Calculated properties

According to RPBE//rev-vdW-DF2, the reaction MoOI4* → MoOI3* + I* on Mo(321) (remark: this method puts whole depositions too far uphill; a pose with a barely broken bond is lower) has a reaction energy with each species adsorbed separately of -1.65 eV.
According to r²SCAN+rVV10, the reaction [C6H4N3]* + HfCp(NMe2)3 → NMe2* + [C6H4N3]Hf(C5H5)(NMe2)2 (HfCp(NMe2)3 = (cyclopentadienyl)tris(dimethylamido)hafnium) at a full inhibitor layer of benzotriazole (bound by benzotriazole + OH* → C6H4N3* + H2O; 2.1 per nm²) on amorphous SiO2 surface with an OH density of 4.1 nm⁻² (1.45 nm² periodic slab model) (remark: not checked against measurements; one patch of a glass that a learned potential made; the separated products may be too high; the slab has a lower form) has a reaction energy from the separated reactants to the separated products of -0.49 eV.